Calculations on AlMo2C [R3m, No. 160] with r2SCAN+SOC yield an electronic DOS in a window of about ±0.2 eV centered on the Fermi energy of 0.519 states/eV per atom and a mean magnitude of the group velocity on the Fermi surface of 4.442 10⁵ m/s. With DFT (LDA), we obtain for a (001) slab of W2Sc2C3 [C2/m, No. 12] (10.3 Å film) an electronic DOS in a window of about ±0.2 eV centered on the Fermi energy of 0.664 states/eV per atom. Calculations on a (010) slab of VO2 [P-1, No. 2] (15.0 Å film) with DFT-r2SCAN yield an electronic DOS in a window of about ±0.2 eV centered on the Fermi energy of 0.205 states/eV per atom, a spin polarization around the Fermi energy of 100 % and a maximum atom-resolved spin moment of 1.486 μ_B. With DFT-HSE06, we obtain for a (100) film of La2SnSe5 (about 12 Å thick (on the ordered crystal's own axes)) an electronic DOS in a window of about ±0.2 eV centered on the Fermi energy of 0.087 states/eV per atom. With BEEF-vdW, we obtain for the (11-20) surface of Ru2PtAg [R3m] (5.4 Å film) an electronic DOS in a window of about ±0.2 eV centered on the Fermi energy of 1.244 states/eV per atom. With DFT-r2SCAN, we obtain for the (110) surface of Co2Pd2Ni [I4mm] (7.4 Å film) an electronic DOS in a window of about ±0.2 eV centered on the Fermi energy of 0.927 states/eV per atom, a spin polarization around the Fermi energy of -70.00 % and a maximum atom-resolved spin moment of 2.200 μ_B. Calculations on a (11-20) slab of CrTiC [R3m, No. 160] (8.9 Å film) with DFT-r2SCAN yield an electronic DOS in a window of about ±0.2 eV centered on the Fermi energy of 0.627 states/eV per atom. With HSEsol, we obtain for a (001) slab of NiSbTe [P213, No. 198] (12.5 Å film) an electronic DOS in a window of about ±0.2 eV centered on the Fermi energy of 0.334 states/eV per atom. With optPBE-vdW, we obtain for the (311) surface of Po [Pm-3m] (7.0 Å film) an electronic DOS in a window of about ±0.2 eV centered on the Fermi energy of 0.702 states/eV per atom. Calculations on a (110) slab of Mo8W2Ta [C2/m, No. 12] (8.3 Å film) with DFT (LDA) yield an electronic DOS in a window of about ±0.2 eV centered on the Fermi energy of 0.931 states/eV per atom. Calculations on a (100) slab of MnSrSi [P4/nmm, No. 129] (5.9 Å film) with DFT (LDA) yield an electronic DOS in a window of about ±0.2 eV centered on the Fermi energy of 0.957 states/eV per atom, a spin polarization around the Fermi energy of 10.86 % and a maximum atom-resolved spin moment of 1.944 μ_B. Calculations on a (010) slab of RuLaSi2 [P21/m, No. 11] (4.1 Å film) with rev-vdW-DF2 (remark: doubtful) yield an electronic DOS in a window of about ±0.2 eV centered on the Fermi energy of 0.608 states/eV per atom. Calculations on a thin film exposing the (110) face of CuIrTi4 (about 8 Å thick) with HISS yield an electronic DOS in a window of about ±0.2 eV centered on the Fermi energy of 0.503 states/eV per atom. With DFT-HSE06, we obtain for RuPt [R-3m] an electronic DOS in a window of about ±0.2 eV centered on the Fermi energy of 0.729 states/eV per atom and a mean magnitude of the group velocity on the Fermi surface of 7.034 10⁵ m/s. With vdW-DF3-opt2, we obtain for a (110) slab of Ag2PdY3 [P4/mmm, No. 123] (5.0 Å film) an electronic DOS in a window of about ±0.2 eV centered on the Fermi energy of 0.989 states/eV per atom. Calculations on a (110) slab of Pt5Rh [P4/mmm, No. 123] (3.9 Å film) with DFT-HSE06 (remark: doubtful) yield an electronic DOS in a window of about ±0.2 eV centered on the Fermi energy of 0.860 states/eV per atom. Calculations on the (110) surface of MgRuNiAl [F-43m] (4.2 Å film) with HSE12 yield an electronic DOS in a window of about ±0.2 eV centered on the Fermi energy of 0.425 states/eV per atom. With DFT-PBEsol, we obtain for Np2NSb [R-3m] an electronic DOS in a window of about ±0.2 eV centered on the Fermi energy of 2.515 states/eV per atom, a mean magnitude of the group velocity on the Fermi surface of 1.158 10⁵ m/s, a spin polarization around the Fermi energy of 75.00 %, a Voigt–Reuss–Hill shear modulus of 18.62 GPa, an E_Hill of 52.37 GPa and a C11 of 102.2 GPa. With AM05, we obtain for the (110) surface of ScCu2Al [Fm-3m] (6.5 Å film) an electronic DOS in a window of about ±0.2 eV centered on the Fermi energy of 0.561 states/eV per atom. With BEEF-vdW, we obtain for a (110) slab of Al5Co4Ir [P4/mmm, No. 123] (8.1 Å film) (remark: doubtful) an electronic DOS in a window of about ±0.2 eV centered on the Fermi energy of 0.671 states/eV per atom. Calculations on V2PdS2Se4 [C2/m, No. 12] with rVV10 yield an electronic DOS in a window of about ±0.2 eV centered on the Fermi energy of 0.294 states/eV per atom, a Voigt–Reuss–Hill shear modulus of 18.10 GPa, an E_Hill of 47.70 GPa and a ν_VRH of 0.318. With DFT-HSE06, we obtain for CoRu4Ta2Ti3 [P4mm, No. 99] an electronic DOS in a window of about ±0.2 eV centered on the Fermi energy of 0.687 states/eV per atom. Calculations on a (101) slab of AlCr4V [P4/mmm, No. 123] (8.2 Å film) with DFT-PBEsol yield an electronic DOS in a window of about ±0.2 eV centered on the Fermi energy of 0.975 states/eV per atom and a maximum atom-resolved spin moment of 0.000 μ_B. With DFT-PBEsol, we obtain for the (100) surface of Cs2TcBr4I2 [I4/mmm] (3.9 Å film) (remark: doubtful: the average over energy may be far from the value at the Fermi level itself, and can even change the other way) an electronic DOS in a window of about ±0.2 eV centered on the Fermi energy of 1.816 states/eV per atom. With MS1, we obtain for a (110) slab of La2H5 [I41/amd, No. 141] (9.7 Å film) an electronic DOS in a window of about ±0.2 eV centered on the Fermi energy of 0.206 states/eV per atom. With HSE12, we obtain for a (110) slab of AgSc4Mg [P4/mmm, No. 123] (9.2 Å film) an electronic DOS in a window of about ±0.2 eV centered on the Fermi energy of 0.725 states/eV per atom. With DFT-PBEsol, we obtain for the (101) surface of Nb5VW4 [P4/mmm] (9.4 Å film) an electronic DOS in a window of about ±0.2 eV centered on the Fermi energy of 0.975 states/eV per atom. Calculations on the (001) surface of YbNi4As2 [P42/mnm] (7.4 Å film) with r2SCAN+rVV10 yield an electronic DOS in a window of about ±0.2 eV centered on the Fermi energy of 1.371 states/eV per atom. Calculations on a sheet of HfZrTaS6 [P312] (2 layers) with vdW-DF-cx yield an electronic DOS in a window of about ±0.2 eV centered on the Fermi energy of 0.416 states/eV per atom. With DFT-r2SCAN, we obtain for a (11-20) slab of Sc2PAs [R-3m, No. 166] (9.4 Å film) an electronic DOS in a window of about ±0.2 eV centered on the Fermi energy of 0.289 states/eV per atom. Calculations on a sheet of VPt2S4Te2 [C2/m] (1 layer) with HISS (remark: doubtful) yield an electronic DOS in a window of about ±0.2 eV centered on the Fermi energy of 0.155 states/eV per atom, a spin polarization around the Fermi energy of 80.77 % and a maximum atom-resolved spin moment of 1.610 μ_B. With PBEsol+SOC, we obtain for a (100) slab of Pd2NpGe2 [I4/mmm, No. 139] (4.1 Å film) an electronic DOS in a window of about ±0.2 eV centered on the Fermi energy of 1.525 states/eV per atom, a maximum atom-resolved spin moment of 3.556 μ_B and a largest orbital moment magnitude on any atom of 4.049 μ_B.